SnRbBr₃ (space group R-3c, No. 167) / PET-OMAD-S (machine-learned potential) / highest zone-centre vibration of the computed cell 151.1 cm⁻¹
tetragonal WO₃ (space group P4/ncc, No. 130), -1% biaxial strain in the (001) plane / HSE06 hybrid DFT / highest zone-centre vibration of the computed cell 1110 cm⁻¹ / energy relative to the unstrained cell 1.056 meV/atom / mean in-plane stress, positive in tension -1.349 GPa
Mo₃TaTi₂ (space group Pm, No. 6) / PET-OMat-S (machine-learned potential) / highest zone-centre vibration of the computed cell 266.8 cm⁻¹
rock-salt LaS / SevenNet-0 (machine-learned potential) / highest zone-centre vibration of the computed cell 246.7 cm⁻¹
Ca4Al3GaO10 (space group C2/m) / HSE06 hybrid DFT / highest zone-centre vibration of the computed cell 818.3 cm⁻¹ / energy of mixing from Ca2Al2O5 and Ca2Ga2O5 in the Fmmm structure 6.063 meV/atom
H₂MgO₂ (space group Cm, No. 8) / r²SCAN+D3(BJ)-ATM / highest zone-centre vibration of the computed cell 3813 cm⁻¹
Al₃GaPNAs₂ (space group Cm, No. 8) / PET-OMAD-S (machine-learned potential) / highest zone-centre vibration of the computed cell 534.6 cm⁻¹ / energy of mixing from GaAl3N2As2 and GaAl3P2As2 in the Cmm2 structure 16.18 meV/atom
Li2ZrGeN2O2 (space group Pmm2) / r²SCAN+D3(BJ) / highest zone-centre vibration of the computed cell 712.4 cm⁻¹
TaFeSr₂O₆ (space group Fm-3m, No. 225) / HSE06 hybrid DFT (remark: not the ground state) / highest zone-centre vibration of the computed cell 878.6 cm⁻¹ / largest spin moment on one atom 4.192 μB
SnRbCsBrCl₃I₂ (space group C2, No. 5) / HSE06 hybrid DFT / highest zone-centre vibration of the computed cell 280.9 cm⁻¹
Sn₅Si₃ (space group Cm, No. 8) / DFT (PBEsol) / highest zone-centre vibration of the computed cell 341.9 cm⁻¹
Al₂AsP (space group P-4m2, No. 115) / DFT-LDA / highest zone-centre vibration of the computed cell 421.3 cm⁻¹
SnAu₄Ag (space group F-43m, No. 216) / PET-OMat-S (machine-learned potential) / highest zone-centre vibration of the computed cell 203.4 cm⁻¹
InCdPSe (space group R3m, No. 160) / MACE-MPA-0 (machine-learned potential) / highest zone-centre vibration of the computed cell 310.4 cm⁻¹
SiGe (space group Pmna, No. 53) / PET-OMat-S (machine-learned potential) / highest zone-centre vibration of the computed cell 480.0 cm⁻¹
Hg₃MgTe₄ (space group P-43m, No. 215) / SG4 / highest zone-centre vibration of the computed cell 243.2 cm⁻¹ / energy of mixing from HgTe and MgTe in the F-43m structure 12.53 meV/atom